First-principles data

Crystal, System, Method, Remark, Result
H at the (20-21)[1-210] symmetric tilt grain boundary of hcp Ru, "ground-state interstitial site, Γ = 1/0.72 atoms/nm²", r2SCAN, this method missed its lab check, ΔE_seg from a bulk Ru interstitial site (negative = attractive) -0.25 eV
(110)-oriented Si with a HfO2/SiO2 stack on top, "Si dangling bond (backed by three Si, a centre of the Pb family) near the interface, 0.9 Å deep in Si, interface 1, top SiO2/Si(110) interface", HSE06, one site in one model, "spin-only total magnetic moment of the supercell, charge state +1 0.00 μ_B; minimum bond length at the Si atom (Si–O bond), charge state +1 1.963 Å; intrinsic atomic orbital (IAO) partial charge of Si in charge state +1 0.32 e"
"SOCl2 adsorbed on bare Si(100), with buckled dimers (p(2×2))", "coverage 0.85 per nm², intact", r²SCAN+rVV10 in VASP, "this method missed its lab check; at best metastable, as a reacted form is lower in r2SCAN+rVV10; a bond of the surface opens", "adsorption energy, negative when adsorption is favourable -2.63 eV"
pair of neutral Sr and Mo atoms in vacuum, "lowest-energy electronic solution found, head-on encounter, energy as ECM", scalar-relativistic PBE0, not checked against measurements, closest-approach distance at 1000 eV 0.651 Å; closest-approach distance at 3000 eV 0.4655 Å